Computed values

Compound  Symmetry  Case  experiment  Functional  Remark  Result
tetragonal Sr₂Nb₅O₉ (001)/hexagonal MoN (101̄0) stack  -  -  -  r2SCAN+rVV10  -  interfacial work of separation 2.25 J/m2; closest atomic contact across the interface 2.02 Å; work function of Sr₂Nb₅O₉ minus that of MoN -1.79 eV
body-centered tetragonal In (110)/β′-NbRu (101) stack, coincidence cell 2  -  -  -  r2SCAN+rVV10  -  interfacial work of separation 2.46 J/m2; closest atomic contact across the interface 2.77 Å; work function of In minus that of NbRu -0.469 eV
LiCu4  I4/m  (101) surface  -  r²SCAN  -  E_vac − EF 3.4 eV
β-Al0.75Ga1.25O3/β-AlIn0.25Ga0.75O3 on β-Ga2O3(010)  -  -  -  a dielectric-dependent hybrid + SOC  -  ΔEc (β-AlIn₀.₂₅Ga₀.₇₅O₃ relative to β-Al₀.₇₅Ga₁.₂₅O₃) -0.142 eV; calculated band gap Eg of β-Al₀.₇₅Ga₁.₂₅O₃ 5.78 eV; calculated band gap Eg of β-AlIn₀.₂₅Ga₀.₇₅O₃ 5.73 eV
cubic TaC (100)/cubic YSb (100) stack  -  -  -  r2SCAN+rVV10  -  interfacial work of separation 1.21 J/m2; closest atomic contact across the interface 2.63 Å; work function of TaC minus that of YSb -0.507 eV
InP (110)–CoAl interface  -  -  -  r2SCAN with HSE06 band edges  this method failed a lab check: a barrier's change between two contacts on one III–V crystal; this method failed a lab check: a barrier's change between two nitrides or other such compounds on Si or Ge  barrier height ΦBn 0.321 eV; barrier height ΦBp 1.02 eV
trigonal Co₂AlSi₂ (112̄0)/tetragonal FePd (100) stack, coincidence cell 2  -  -  -  r2SCAN+rVV10  -  interfacial work of separation 3.39 J/m2; closest atomic contact across the interface 2.27 Å; work function of Co₂AlSi₂ minus that of FePd 1.06 eV
P63/mmc Hf(0001) on Cm AlGa3N4(010) [wurtzite (11-20)]  -  -  -  r2SCAN+rVV10  this method failed a lab check: work of separation  interfacial work of separation 3.15 J/m2
tetragonal RuIn₃ (100) on top of tetragonal TeO₂ (110)  -  -  -  r2SCAN+rVV10 with HSE06 band edges  -  ΔEv (RuIn₃ relative to TeO₂) 0.926 eV; ΔEc (RuIn₃ relative to TeO₂) -2.64 eV
CdTe (110)–Os interface  -  -  -  r2SCAN with HSE06 band edges  this method failed a lab check: a barrier's change between two contacts on one III–V crystal; this method failed a lab check: a barrier's change between two nitrides or other such compounds on Si or Ge  barrier height ΦBn 0.0282 eV; barrier height ΦBp 1.21 eV
Lu2 Se1  P6₃/mmc  -  -  r²SCAN  -  bulk elastic modulus 66 GPa
hexagonal Be (0001)/rock-salt CdO (100) Schottky contact  -  -  -  r2SCAN+rVV10 with HSE06 band edges  this method failed a lab check: a barrier's change between two metals on one substrate  barrier height ΦBn -1.14 eV; barrier height ΦBp 2.02 eV
CsCl-type HoHg (100)/tetragonal BaSe₃ (001) Schottky contact  -  -  -  r2SCAN+rVV10 with HSE06 band edges  this method failed a lab check: a barrier's change between two metals on one substrate; 4f levels left out  barrier height ΦBn 0.301 eV; barrier height ΦBp 1.56 eV
orthorhombic W₂C (010)/4H SiC (101̄0) Schottky contact  -  -  -  r2SCAN+rVV10 with HSE06 band edges  this method failed a lab check: a barrier's change between two metals on one substrate  barrier height ΦBn 1.90 eV; barrier height ΦBp 1.25 eV
fcc Au (100)/SnSe (010) (Cmcm) stack  -  -  -  r2SCAN+rVV10  -  closest atomic contact across the interface 2.69 Å; interface dipole 1.03 eV
corundum-structured Al₂O₃ (0001)/Pt (111) interface  -  -  -  r2SCAN+rVV10  -  metal–substrate distance 2.32 Å
ZnAl₂O₄ (001)/W (110) interface  -  -  -  r2SCAN+rVV10  -  metal–substrate distance 2.28 Å
tetragonal PbTiO₃ (100)/tetragonal HgCdTe₂ (100) [zincblende (110)] stack  -  -  -  r2SCAN+rVV10  -  interfacial work of separation 0.336 J/m2; closest atomic contact across the interface 2.32 Å; interface dipole -0.368 eV
bcc Nb (100)/chalcopyrite CaGeN₂ (110) Schottky contact  -  -  -  r2SCAN+rVV10 with HSE06 band edges  this method failed a lab check: a barrier's change between two metals on one substrate  barrier height ΦBn 1.96 eV; barrier height ΦBp 2.05 eV
η′-Cu₆Sn₅ (001)/fcc Cu (110) stack, coincidence cell 4  -  -  -  r2SCAN+rVV10  -  interfacial work of separation 2.69 J/m2; closest atomic contact across the interface 2.36 Å; work function of Cu₆Sn₅ minus that of Cu -0.0460 eV
TiO₂ (100) (P4₂/mnm)/trigonal GeO₂ (101̄1) stack  -  -  -  r2SCAN+rVV10  -  closest atomic contact across the interface 1.77 Å
Ga₂AsP (001)–PtGa₂ interface  -  -  -  r2SCAN with HSE06 band edges  this method failed a lab check: a barrier's change between two contacts on one III–V crystal; this method failed a lab check: a barrier's change between two nitrides or other such compounds on Si or Ge  barrier height ΦBn 1.20 eV; barrier height ΦBp 0.604 eV
P-1 In4Sn3O12(01-1) on P-3m1 ZrS2(0001)  -  -  -  r2SCAN+rVV10 with HSE06 band edges  -  ΔEv (In₄Sn₃O₁₂ relative to ZrS₂) -1.16 eV; ΔEc (In₄Sn₃O₁₂ relative to ZrS₂) -0.0552 eV
orthorhombic RuP₂ (101)/cubic BaSnO₃ (100) stack  -  -  -  r2SCAN+rVV10  -  interfacial work of separation 2.29 J/m2; closest atomic contact across the interface 1.64 Å; interface dipole 0.501 eV
WSi₂N₄/HgI₂ van der Waals heterostructure  -  -  -  r2SCAN+rVV10 with HSE06 band edges  -  ΔEc (WSi₂N₄ relative to HgI₂) 0.956 eV
Cmc21 MoP2(010) on I41/amd TiO2(101)  -  -  -  r2SCAN+rVV10  -  closest atomic contact across the interface 1.61 Å; interface dipole -0.143 eV
Fm-3m Cu(111) on Fm-3m CaF2(111)  -  -  -  r2SCAN+rVV10  -  closest atomic contact across the interface 2.47 Å; interface dipole 0.899 eV
trigonal Tm₂O₂S (0001) on top of monoclinic Y₂SiO₅ (201̄)  -  -  -  r2SCAN+rVV10 with HSE06 band edges  4f levels left out  ΔEv (Tm₂O₂S relative to Y₂SiO₅) 1.27 eV; ΔEc (Tm₂O₂S relative to Y₂SiO₅) -1.16 eV
Pm-3n W(110) on P63/mmc AlTi4N3(0001), fit 2  -  -  -  r2SCAN+rVV10  -  interfacial work of separation 5.25 J/m2; closest atomic contact across the interface 2.62 Å; work function of W minus that of AlTi₄N₃ -0.103 eV
orthorhombic SrSn (010)/rhombohedral Bi₂Te₃ (0001) stack  -  -  -  r2SCAN+rVV10  this method failed a lab check: work of separation  interfacial work of separation 0.719 J/m2
bcc Ta (110)/rhombohedral LiTaO₃ (112̄0) Schottky contact  -  -  -  r2SCAN+rVV10 with HSE06 band edges  this method failed a lab check: a barrier's change between two metals on one substrate  barrier height ΦBn 0.885 eV; barrier height ΦBp 4.36 eV
junction between GaAs and ZnSe on a (110) GaAs substrate  -  -  the interface of GaAs with ZnSe: conduction band offset = 0.05 eV (in size, crystalline ZnSe on GaAs(100), photoemission)  HSE06 + SOC  this method failed a lab check: barrier for electrons  ΔEc (ZnSe relative to GaAs) 0.0679 eV